Computed values

a-InGaO (In:Ga = 1:5), Ga atom (bonded to 4 O; 3.47 Å from the defect) at interstitial H (charge -1; as H on metal; nearest metals Ga at 1.6 Å, Ga at 2.9 Å, In at 3.4 Å, In at 3.4 Å and Ga at 3.5 Å)
functional: LAK on r2SCAN geometries
remark: such values missed their lab check; a learned potential made the glass; usually not the lowest form at this charge
C_Q (e²qQ/h) of ⁷¹Ga: -16.2 MHz

Ga2O3 in the amorphous phase, Ga atom (bonded to 5 O; 3.82 Å from the defect) at interstitial H (charge -1; as a hydroxyl; nearest metals Ga at 2.4 Å, Ga at 2.4 Å, Ga at 2.9 Å, Ga at 3.3 Å and Ga at 3.4 Å)
functional: r²SCAN
remark: such values missed their lab check; a learned potential made the glass; metals trap two of the electrons; includes a lasting rearrangement of the glass
C_Q (e²qQ/h) of ⁷¹Ga: -24.5 MHz
quadrupolar asymmetry parameter η_Q: 0.76

amorphous In-Ga oxide (In:Ga = 1:2), Ga atom (bonded to 5 O and 1 H; to 5 O without the defect; 2.11 Å from the defect) at an O vacancy with one H 4.3 Å away (charge +1; as H on metal; the missing O was bonded to 1 In and 2 Ga; the metals nearest to the vacant site are Ga at 1.9 Å, In at 2.0 Å, Ga at 2.3 Å, In at 2.9 Å and Ga at 3.5 Å)
functional: LAK on r2SCAN geometries
remark: such values missed their lab check; a learned potential made the glass
C_Q (e²qQ/h) of ⁷¹Ga: -20.2 MHz

a-GaZnO (Ga:Zn = 1:2), Ga atom (bonded to 4 O; 3.55 Å from the defect) at an O vacancy holding one H (charge -1; as H on metal; the missing O was bonded to 1 Ga and 3 Zn; nearest metals Ga at 1.7 Å, Zn at 1.9 Å, Zn at 2.1 Å, Zn at 2.3 Å and Ga at 3.5 Å)
functional: LAK on r2SCAN geometries
remark: such values missed their lab check; a learned potential made the glass; metals trap two of the electrons, and in HSE06 such forms are almost never as stable as charge +1
C_Q (e²qQ/h) of ⁷¹Ga: -4.1 MHz

amorphous In-Ga-Zn oxide (In:Ga:Zn = 1:2:1), Ga atom (with a share of the trapped electrons; neighbours O at 1.90, 1.98 and 2.07 Å; nearest metal Zn at 2.58 Å; 1.57 Å from the defect) at an O vacancy holding one H (charge -1; as H on metal; the missing O was bonded to 1 In, 1 Ga and 1 Zn; nearest metals Ga at 1.6 Å, Zn at 1.7 Å, In at 2.5 Å, Zn at 3.2 Å and Ga at 3.2 Å)
functional: LAK on r2SCAN geometries
remark: such values missed their lab check; a learned potential made the glass; metals trap two of the electrons, and in HSE06 such forms are almost never as stable as charge +1
C_Q (e²qQ/h) of ⁷¹Ga: -34.4 MHz
quadrupolar asymmetry parameter η_Q: 0.60

a-GaZnO (Ga:Zn = 2:1), Ga atom (bonded to 4 O; 3.34 Å from the defect) at an O vacancy with one H 2.2 Å away (charge -1; as H on metal; the missing O was bonded to 2 Ga and 1 Zn; the metals nearest to the vacant site are Ga at 1.2 Å, Zn at 1.9 Å, Ga at 2.4 Å, Ga at 2.7 Å and Zn at 3.1 Å)
functional: r²SCAN
remark: such values missed their lab check; a learned potential made the glass; metals trap two of the electrons
C_Q (e²qQ/h) of ⁷¹Ga: 22.5 MHz
quadrupolar asymmetry parameter η_Q: 0.40

amorphous Ga-Zn oxide (Ga:Zn = 5:1), Ga atom (neighbours O at 1.84, 1.84 and 1.94 Å; H at 1.54 Å; nearest metal Ga at 2.96 Å; 1.54 Å from the defect) at an O vacancy holding one H (charge -1; as H on metal; the missing O was bonded to 3 Ga; nearest metals Ga at 1.8 Å, Ga at 1.8 Å, Ga at 1.9 Å, Zn at 3.6 Å and Ga at 3.6 Å)
functional: HSE06 on r2SCAN geometries
remark: such values missed their lab check; a learned potential made the glass; metals trap two of the electrons
C_Q (e²qQ/h) of ⁷¹Ga: -33.0 MHz
quadrupolar asymmetry parameter η_Q: 0.65

amorphous indium gallium zinc oxide with an atomic ratio of In:Ga:Zn = 2:3:1, Ga atom (bonded to 4 O at 1.84 to 1.95 Å), no defects, quench #6
functional: HSE06 on r2SCAN geometries
remark: such values missed their lab check; a learned potential made the glass
C_Q (e²qQ/h) of ⁷¹Ga: 17.8 MHz

amorphous indium gallium zinc oxide with an atomic ratio of In:Ga:Zn = 1:1:2, Ga atom (with a share of the trapped electrons; neighbours O at 1.94, 1.98 and 2.00 Å; nearest metal Zn at 2.49 Å; 4.29 Å from the defect) at interstitial H (charge -1; as a hydroxyl; nearest metals Zn at 2.4 Å, Zn at 2.5 Å, Zn at 2.6 Å, Zn at 2.7 Å and In at 2.8 Å)
functional: LAK on r2SCAN geometries
remark: such values missed their lab check; a learned potential made the glass; it may ionize in a larger cell; metals trap two of the electrons, and in HSE06 such forms are almost never as stable as charge +1
C_Q (e²qQ/h) of ⁷¹Ga: -25.1 MHz
quadrupolar asymmetry parameter η_Q: 0.07

a-InGaO (In:Ga = 1:1), Ga atom (bonded to 4 O; 3.77 Å from the defect) at an O vacancy holding two H (charge +2; as one H on metal and a hydroxyl; the missing O was bonded to 2 In and 1 Ga; nearest metals Ga at 1.8 Å, In at 2.3 Å, In at 2.9 Å, In at 3.7 Å and Ga at 3.7 Å)
functional: LAK on r2SCAN geometries
remark: such values missed their lab check; a learned potential made the glass
C_Q (e²qQ/h) of ⁷¹Ga: -20.8 MHz

a-InGaO (In:Ga = 2:1), Ga atom (bonded to 5 O; 4.00 Å from the defect) at an O vacancy (charge 0; the missing O was bonded to 1 In and 2 Ga; nearest metals In at 1.8 Å, Ga at 1.8 Å, Ga at 2.7 Å, Ga at 3.0 Å and In at 3.6 Å)
functional: HSE06 on r2SCAN geometries
remark: such values missed their lab check; a learned potential made the glass; the structure isn't a minimum in HSE06; it may ionize in a larger cell
C_Q (e²qQ/h) of ⁷¹Ga: 12.6 MHz

a-GaZnO (Ga:Zn = 1:1), Ga atom (bonded to 4 O; 3.84 Å from the defect) at interstitial H (charge -1; as H on metal; nearest metals Zn at 1.6 Å, Zn at 1.8 Å, Ga at 2.9 Å, Zn at 3.2 Å and Zn at 3.3 Å)
functional: HSE06 on r2SCAN geometries
remark: such values missed their lab check; a learned potential made the glass; usually not the lowest form at this charge
C_Q (e²qQ/h) of ⁷¹Ga: -25.9 MHz

amorphous In-Ga-Zn oxide (In:Ga:Zn = 1:4:1), Ga atom (bonded to 4 O; 3.19 Å from the defect) at interstitial H (charge -1; as a hydroxyl; nearest metals Ga at 2.4 Å, Ga at 2.4 Å, Ga at 2.5 Å, In at 2.6 Å and Ga at 2.8 Å)
functional: HSE06 on r2SCAN geometries
remark: such values missed their lab check; a learned potential made the glass; metals trap two of the electrons, and in HSE06 such forms are almost never as stable as charge +1; includes a lasting rearrangement of the glass
C_Q (e²qQ/h) of ⁷¹Ga: 19.4 MHz

amorphous indium gallium zinc oxide with an atomic ratio of In:Ga:Zn = 3:2:1, Ga atom (bonded to 4 O at 1.81 to 1.87 Å) (the lower in coupling of 2 such), no defects, quench #5
functional: HSE06 on r2SCAN geometries
remark: such values missed their lab check; a learned potential made the glass
C_Q (e²qQ/h) of ⁷¹Ga: 6.8 MHz

amorphous indium gallium zinc oxide with an atomic ratio of In:Ga:Zn = 3:1:1, Ga atom (bonded to 5 O at 1.83 to 2.06 Å), no defects, quench #5
functional: r²SCAN
remark: such values missed their lab check; a learned potential made the glass
C_Q (e²qQ/h) of ⁷¹Ga: 21.0 MHz
quadrupolar asymmetry parameter η_Q: 0.89

amorphous indium gallium zinc oxide with an atomic ratio of In:Ga:Zn = 1:3:2, Ga atom (bonded to 4 O; 2.96 Å from the defect) at an O vacancy holding one H (charge +1; as H on metal; the missing O was bonded to 2 Ga and 2 Zn; nearest metals Zn at 1.7 Å, Ga at 1.9 Å, Ga at 2.3 Å, Zn at 2.4 Å and Ga at 3.4 Å)
functional: LAK on r2SCAN geometries
remark: such values missed their lab check; a learned potential made the glass
C_Q (e²qQ/h) of ⁷¹Ga: -18.8 MHz

amorphous In-Ga-Zn oxide (In:Ga:Zn = 4:1:1), Ga atom (bonded to 4 O at 1.79 to 1.92 Å), defect-free, quenched sample 6
functional: r²SCAN
remark: such values missed their lab check; a learned potential made the glass; the sign means little, as η is near 1
C_Q (e²qQ/h) of ⁷¹Ga: -19.3 MHz
quadrupolar asymmetry parameter η_Q: 1

a-InGaZnO4 at a low density of 5.53 g/cm³, Ga atom (bonded to 4 O; 3.22 Å from the defect) at an O vacancy with one H 2.7 Å away (charge -1; as H on metal; the missing O was bonded to 2 In and 1 Zn; the metals nearest to the vacant site are Zn at 1.7 Å, In at 1.7 Å, In at 2.3 Å, Zn at 3.2 Å and In at 3.3 Å)
functional: r²SCAN
remark: such values missed their lab check; a learned potential made the glass; metals trap two of the electrons, and in HSE06 such forms are almost never as stable as charge +1; the sign means little, as η is near 1
C_Q (e²qQ/h) of ⁷¹Ga: 16.0 MHz
quadrupolar asymmetry parameter η_Q: 0.92

amorphous indium gallium zinc oxide with an atomic ratio of In:Ga:Zn = 5:1:6, Ga atom (bonded to 4 O at 1.82 to 1.87 Å), no defects, quench #7
functional: r²SCAN
remark: such values missed their lab check; a learned potential made the glass
C_Q (e²qQ/h) of ⁷¹Ga: -6.3 MHz
quadrupolar asymmetry parameter η_Q: 0.67